Computed values

At the binary-encounter-Bethe (BEB) theory on Hartree-Fock orbitals with an ωB97M-V threshold level, gaseous BH3(PH3) (name: trihydrido(phosphine)boron) (remark: not checked against measurements) shows a total EI cross section (100 eV) of 7.63 Å², a total EI cross section (200 eV) of 5.69 Å², a total EI cross section (500 eV) of 3.18 Å² and a total EI cross section (1000 eV) of 1.89 Å².